{"formula": "SiH2(NHtBu)2 adsorbed on bare Ti(0001)", "case": "adsorbed as the whole molecule, 0.64 per square nanometre", "xc": "r²SCAN+rVV10", "remark": "the slab's magnetism is unchecked; the slab's magnetism is probably much exaggerated; at best metastable, as a reacted form is lower in r2SCAN+rVV10", "shortest Si(adsorbate)-Ti(surface) bond length [angstrom]": 2.52, "shortest N(adsorbate)-Ti(surface) bond length [angstrom]": 2.38, "shortest H(adsorbate)-Ti(surface) bond length [angstrom]": 1.93, "largest change in silicon-hydrogen bond length on adsorption [angstrom]": 0.150, "largest change in silicon-nitrogen bond length on adsorption [angstrom]": 0.114, "largest change in carbon-nitrogen bond length on adsorption [angstrom]": 0.034}